| Compound | System | Theory | Remark | Result |
|---|---|---|---|---|
| Ge(110), with one H on each top Ge atom | etch step (*Ge)(*GeH)Ge(OH)2 + H2O(g) + H2O(g) → (*Ge)Ge(OH)3 + *GeH2 + H2O(g) (H2O breaking the Ge-Ge chain bond, with a second H2O as the proton's relay; once the site has reacted with 1 H2O), 1.36 nm² cell | RPBE//r2SCAN+rVV10 | r2SCAN+rVV10 missed its lab check on barriers; a higher saddle may lie on the way; the saddle covers only a later part of the step; the saddle covers only part of the step | ΔE‡_rev (adsorbed products → TS) 0.69 eV |
| bare amorphous InGaZnO4 | etch step COF2(g) → COF (on 1 Ga and 1 O) + F (on 2 Zn), with the surface's O-Ga and In-O formed (COF2 breaking its C-F bond), 1.16 nm² cell | rev-vdW-DF2//r2SCAN+rVV10 | not checked against measurements; a higher saddle may lie on the way; one patch of a glass that a learned potential made; the path starts from an adduct; the saddle covers only a later part of the step; the saddle covers only part of the step | back-reaction barrier 0.77 eV |
| Si(001)/SiO2 interface, model 3 | Si dangling bond (backed by three Si, a centre of the Pb family) near the interface, 0.9 Å into the Si from interface 1, total charge +1, reaction: Si-F → bare Si + F in a nearby bond | HISS | one path at one site in one model; more than one step, with one saddle converged; not checked against measurements | back-reaction barrier, Eb,rev 1.93 eV |
| bare wurtzite ZnO(10-10) | reaction ZrCp(NMe2)3 → Zr(C5H5)(NMe2)2* + NMe2* (dissociative adsorption), 1.34 nm² cell | r2SCAN+rVV10 | this method missed its lab check on barriers; a higher saddle may lie on the way; a lower path may exist; crowded by its periodic images; the saddle covers only a later part of the step; the saddle covers only part of the step | reverse barrier height Eb,rev 0.92 eV |